When Y3Sc2SiTe5 in C2/m (+1.6% equibiaxial strain in (010)) is calculated with BLYP, the density of states within about 0.4 eV of the Fermi level is 0.355 states/eV per atom. When TaNb2MoCo8 in P3m1 is calculated with HISS (remark: doubtful: the cell isn't fully relaxed), the density of states within about 0.4 eV of the Fermi level is 0.516 states/eV per atom, the spin polarisation near the Fermi level is -15.27 % and the largest spin moment on one atom is 2.153 μB. We ran SOGGA11 on Rh4NiAgAl6 in C2/m and found that its density of states within about 0.4 eV of the Fermi level is 0.418 states/eV per atom. When Ca3Sc2Cr2As2O5 in I4/mmm is calculated with r2SCAN, the density of states within about 0.4 eV of the Fermi level is 0.231 states/eV per atom and the largest spin moment on one atom is 3.134 μB. We ran BEEF-vdW on vanadium(II) oxide in I-4m2 (remark: doubtful: the average over energy may be far from the value at the Fermi level itself, and can even change the other way) and found that its density of states within about 0.4 eV of the Fermi level is 0.502 states/eV per atom. When Zr5Ge3 in P6_3/mcm (+2% equibiaxial strain in (0001)) is calculated with PBEsol, the density of states within about 0.4 eV of the Fermi level is 0.535 states/eV per atom, the energy relative to the unstrained cell is 15.02 meV/atom and the mean in-plane stress, positive in tension is 6.153 GPa. We ran HSE06 on Sc2ZrNiCu2Ga3 in Amm2 and found that its density of states within about 0.4 eV of the Fermi level is 0.363 states/eV per atom. We ran r2SCAN on CuPt in Pmma and found that its density of states within about 0.4 eV of the Fermi level is 0.943 states/eV per atom. We ran HSE06 on Ru2CuAl6 in C2/c (-1% uniaxial strain along [010]) and found that its density of states within about 0.4 eV of the Fermi level is 0.380 states/eV per atom, its energy relative to the unstrained cell is 0.425 meV/atom and its uniaxial stress, positive in tension is -0.752 GPa. When ordered Mg1.5Cd0.5Hf2Co3 in Pm is calculated with PBEsol, the density of states within about 0.4 eV of the Fermi level is 0.797 states/eV per atom. When ordered Mo0.5W0.5NbSe4 in Pmm2 is calculated with rev-vdW-DF2, the density of states within about 0.4 eV of the Fermi level is 0.553 states/eV per atom. When Nb3MoSe2Te6 in P3m1 (under uniaxial strain of -0.5% in the [1-100] direction) is calculated with LDA, the density of states within about 0.4 eV of the Fermi level is 0.677 states/eV per atom.